formula; symmetry; case; functional; result
CoLaSiN; P4/nmm, No. 129; -; r2SCAN; "plasma energy 3.41 eV; Fermi velocity vF (rms) 4.35 ×10⁵ m/s; product of electrical resistivity ρ and carrier mean free path λ 19.2 ×10⁻¹⁶ Ω m²; smallest principal plasma frequency 3.31 eV; maximum Drude plasma frequency 3.59 eV; figure of merit ρλ along the optimal transport axis 18.0 ×10⁻¹⁶ Ω m²"
BiErK₂Se₄; P2/m, No. 10; -; r2SCAN+rVV10; "⟨V_Bader⟩(K) 21.3 Å3; ⟨V_Bader⟩(Er) 15.9 Å3; ⟨V_Bader⟩(Bi) 23.5 Å3; ⟨V_Bader⟩(Se) 37.4 Å3"
GaRhNiLaP; P4/nmm, No. 129; -; r2SCAN; "closest Ni–P contact distance 2.35 Å; closest Rh–P contact distance 2.42 Å; closest Rh–Ga contact distance 2.53 Å; closest La–Ni contact distance 3.11 Å"
K2CdFeO4; I-4; -; HSE06; calculated direct band gap 2.62 eV
Tc₂La₃O₁₀; C2/m, No. 12; -; HSE06; calculated VBM–CBM gap 1.0 eV
Tl3MnSn2Se6; C2/m; -; r2SCAN+rVV10; net magnetic moment μ 0.0 μB/atom
InNi₇Ge₂; I4/mmm, No. 139; -; r2SCAN; "closest Ni–Ge contact distance 2.31 Å; closest Ni–In contact distance 2.61 Å; dNN(Ni–Ni) 2.61 Å"
Dy₂CeTl₃S₆; C2/m, No. 12; -; r2SCAN+rVV10; "electron effective mass me* at 8° to [101] 2.4 m₀; electron effective mass me* at 14° to [101̄] 5.5 m₀; effective mass of electrons along the crystallographic b axis 8.5 m₀"
LaBa₂TlF₈; I4̄m2, No. 119; -; r2SCAN; electron band mass 1.80 m₀
NbScMg₂N₄; P2/m, No. 10; -; r2SCAN; calculated VBM–CBM gap 0.5 eV
CrFeSr₂AsO₃; P4/nmm, No. 129; -; r2SCAN; "rigidity modulus 63.7 GPa; modulus of elasticity in tension 157 GPa; Poisson's coefficient ν 0.23; crystal density 5.52 g/cc; bulk modulus 93.6 GPa; universal elastic anisotropy (AU) 0.26"
NbPd6Ag; P4/mmm; -; r2SCAN; "number of 4d electrons per niobium atom in filled states 3.9; occupied Nb 4d band center relative to the Fermi level -3.22 eV; number of 4d electrons per palladium atom in filled states 9.3; occupied Pd 4d band center relative to the Fermi level -2.76 eV; number of 4d electrons per silver atom in filled states 9.8; occupied Ag 4d band center relative to the Fermi level -4.17 eV"
Bi₄Au₂Pd; C2/m, No. 12; -; r2SCAN+rVV10; "absorption cross section per unit volume of a small sphere in water from 400 to 700 nm 15 μm²/μm³; absorption cross section per unit volume of a small sphere in water from 700 to 1350 nm 2.3 μm²/μm³"
Al₂Ca₅Si₃O₁₄; C2/c, No. 15; -; r2SCAN + spin-orbit coupling; r2SCAN-calculated gap including spin-orbit effects 5.57 eV
Al₁₆Mn₃Sc₄; P4/mmm, No. 123; -; r2SCAN; bulk elastic modulus 89 GPa
Al₃CuP₂Se₂; P4̄m2, No. 115; -; GW (G₀W₀@r2SCAN); "quasiparticle renormalization factor Z at the VBM 0.73; Z factor at the conduction band edge 0.79"
LaTeCl; Pnma, No. 62; -; r2SCAN + spin-orbit coupling; "hole-band spin splitting 0.00 meV; spin-splitting coefficient αVB 0.00 eV Å; spin-splitting energy ΔE (CB) 0.00 meV; conduction-band spin-splitting coefficient α 0.00 eV Å"
MoSn₂Ba₃O₉; C2/m, No. 12; -; r2SCAN+U; largest on-site spin moment (sphere-integrated) 1.11 μB
Sc3ZrN4; Cmmm; -; r2SCAN; "partial DOS of Sc 3d states at EF per eV and Sc atom 0.21; partial DOS of Zr 4d states at EF per eV and Zr atom 0.32; partial DOS of N 2p states at EF per eV and N atom 0.052"
tetragonal perovskite PbBaO₃; -; -; r2SCAN; r2SCAN band gap without spin-orbit coupling 0.12 eV
Ag2Mg2AsO6; C2/m; -; r2SCAN; "average Ag Bader charge 0.77 e; average Mg Bader charge 1.75 e; average As Bader charge 2.81 e; average O Bader charge -1.31 e"
Mn3Ni12Sb; P4/mmm; 121Sb Mössbauer spectrum; r2SCAN; "chemical isomer shift of antimony with respect to InSb 2.96 mm/s; Sb quadrupole coupling constant -1.72 mm/s; zz component of the Sb electric-field-gradient tensor in its principal axis system 3.93 ×10²¹ V/m²; asymmetry parameter η of the Sb EFG tensor 0.00"
Al₃PdBa₂; P6₃/mmc, No. 194; -; r2SCAN; "bare intraband plasma frequency ħω_p 3.63 eV; minimum Drude plasma frequency over polarization directions 3.52 eV; lowest plasmon energy 10.73 eV; solar absorptance αs (opaque) 45 %; luminous transmittance of a 10 nm thick film 28 %; hyperbolic window width 0.00 eV"
Ga₃RhNi₂; P4/mmm, No. 123; -; r2SCAN; "hyperbolic window width 0.00 eV; average interband ε₂ between 800 and 2500 nm 27"